Computed values

Q: What does WC give for Al₃InSb₄ (space group P4̄3m, #215) (remark: doubtful: it includes the strain energy of another functional's geometry)?
A: The E_mix (ref. InSb and AlSb, both F4̄3m) is 5.912 meV per atom.